With r2SCAN+D3(BJ), we obtain for trigonal ordered Ga<sub>0.75</sub>Al<sub>0.25</sub>Te<sub>0.125</sub>Se<sub>0.875</sub> (P3m1, #156) (at a pressure of 4 GPa) a V/N of 23.0 Å3/atom.